DFT results

- chlorinated rutile TiO2(110), with 2.6 terminal Cl and 2.6 bridging Cl per nm², recoil ejection of O from the surface, kick along the outward normal to the O atom, which has 2 O-Ti bonds to the surface and lies 1.26 Å below the highest atom, 1.15 nm² cell at 0 K, one trajectory after a recoil of 8.582 eV: r2SCAN molecular dynamics peak magnitude of the restoring force acting on the O recoil 6.62 eV/Å, O rise at F$_{max}$ 0.71 Å, off-normal flight angle at the point of O escape 11 deg, E$_{∥}$ of O as it clears the surface 0.02 eV, slab kinetic energy as the O atom clears the surface 0.55 eV, maximum atomic displacement in the slab as the O atom clears the surface 0.26 Å
- fluorinated bixbyite-type In$_{2}$O$_{3}$(111) with a bridging F density of 3.4 nm⁻², recoil ejection of O from the surface, θ = 25° from the outward normal, φ random over open azimuths, O with 3 O-In surface bonds sitting 0.63 Å beneath the highest atom, E$_{R}$ = 7.707 eV, 1.78 nm² cell, T = 0 K, one trajectory: r2SCAN molecular dynamics peak magnitude of the restoring force acting on the O recoil 4.13 eV/Å, O rise at F$_{max}$ 1.22 Å, off-normal flight angle at the point of O escape 59 deg, E$_{∥}$ of O as it clears the surface 0.76 eV, slab kinetic energy as the O atom clears the surface 0.53 eV, maximum atomic displacement in the slab as the O atom clears the surface 0.35 Å
- initially bare cubic TaN(100), then modified (added O: 10.4 per nm²), recoil ejection of O from the surface, kick along the outward normal to the O atom, which has 2 O-Ta bonds to the surface and is outermost, 0.77 nm² cell at 0 K, one trajectory after a recoil of 9.677 eV: r2SCAN molecular dynamics peak magnitude of the restoring force acting on the O recoil 6.31 eV/Å, O rise at F$_{max}$ 0.80 Å, off-normal flight angle at the point of O escape 33 deg, E$_{∥}$ of O as it clears the surface 0.25 eV, slab kinetic energy as the O atom clears the surface 0.12 eV, maximum atomic displacement in the slab as the O atom clears the surface 0.11 Å